{"compound": "IrRuB₂", "space_group": "P6̄m2", "method": "DFT-r2SCAN", "C_abs/V of a small sphere in water (400–700 nm) [μm²/μm³]": 13, "C_abs/V of a small sphere in water (700–1350 nm) [μm²/μm³]": 7.4}